DFT results

compound, symmetry, system, method, electron work function [eV], experimental value
orthorhombic TiV3 (001), Cmcm, 8.4 Å thin film, r2SCAN, 4.55, -
cubic AgAuSn (110), F-43m, 13.6 Å thin film, r2SCAN, 4.49, -
Zr8Bi, I4/mmm, "(001) surface, 6.3 Å film", HSE06, 3.50, -
tetragonal SrRhGa3 (100), I4mm, 8.7 Å thin film, r2SCAN+SOC, 3.40, -
trigonal LaGa2Ge2 (11-20), P-3m1, 4.4 Å thin film, PBEsol, 3.86, -
cubic CaYPt2 (110), Fm-3m, 4.9 Å thin film, r2SCAN, 2.77, -
trigonal Fe7Co2 (0001), P-3m1, 7.3 Å thin film, PBEsol, 4.04, -
tetragonal V8Au (110), I4/mmm, 12.5 Å thin film, r2SCAN, 4.66, -
Fe5Co2, R-3m, "(0001) surface, 11.3 Å film", vdW-DF2, 4.37, -
tetragonal Ti3Ta2Ru4Co (110), P4mm, 8.6 Å thin film, HISS, 4.74, -
BaRhIn2, -, "(001) film, about 8 Å thick, with Mg for the outermost In", LDA, 3.41, -
4H-Ag, P63/mmc, "(11-20) surface, 5.7 Å film", LDA, 4.55, "Ag (fcc, Fm-3m): work function 4.3 eV"